First-principles data

[HISS] marcasite-type RuN₂, substitutional vanadium on the ruthenium site, 1-in-8 replacement: net spin moment of the cell = 1.145 μB, largest spin moment on one atom = 1.162 μB